- AcIr (space group Cmcm), no spin: r²SCAN+rVV10 formation energy -0.61 eV/atom
- CsRu2Se2 (space group I4/mmm, no. 139), (001)-oriented surface: PBE surface energy σ 0.21 J/m2
- RaHfS3 (space group Pm-3m, no. 221), (110)-oriented surface: r²SCAN+rVV10 surface energy σ 0.84 J/m2
- LaNdThAl6 (space group P-3m1, no. 164): r2SCAN formation energy -0.51 eV/atom
- L21 ScAg2In, (111)-oriented surface: PBE work function φ 4.40 eV
- LuYTe3 (space group R-3, no. 148): r²SCAN+rVV10 density 6.30 g/cm³, energy above the lowest-energy combination of other phases 20 meV atom⁻¹, cohesion energy 4.89 eV/atom
- NaAgSc2O4 (space group R-3m, no. 166): r2SCAN mean atomic volume 12.1 A^3/atom
- RuAsSe (space group P21/c, no. 14): r²SCAN+rVV10 mean atomic volume 17.6 A^3/atom
- MgCoNiSi2 (space group P4/nmm, no. 129): PBEsol mean atomic volume 13.6 A^3/atom
- BaLa3SnSb (space group P4/nmm, no. 129): PBE formation energy -0.72 eV/atom
- TiNb4Sb4 (space group I4/m): LDA density 8.29 g/cm³, DOS(EF) 0.50 per eV per atom
- PbBi2Zn2Ge4O14 (space group C2): r2SCAN density 6.74 g/cm³, cohesion energy 4.48 eV/atom